Simulation summary

Calculations on the 2H polytype of MoSe2 (P63/mmc) with rhenium replacing 12.5% of the molybdenum (2.0×10²¹ dopant atoms per cm³) (bulk layered crystal, periodic array of neutral dopants, at the undoped r2SCAN+rVV10 lattice, no spin-orbit coupling) with LAK on r2SCAN+rVV10 geometries (remark: not checked against measurements) yield a mean energy of the majority-spin Re d level in the conduction band (above the valence band edge) of 1.11 eV, a bottom of the majority-spin Re d level in the conduction band (above the valence band edge) of 0.630 eV, a top of the majority-spin Re d level in the conduction band (above the valence band edge) of 1.34 eV, a filling of the majority-spin Re d level in the conduction band of 44 % and a share on Re of the majority-spin Re d level in the conduction band of 32 %.